First-principles data

DFT-HSE06 run on β′-MoO3 [P21/c] finished: calculated E_g = 2.8 eV; vs expt.: MoO3 (α, orthorhombic): band gap 3.0 eV (bulk, approximate value)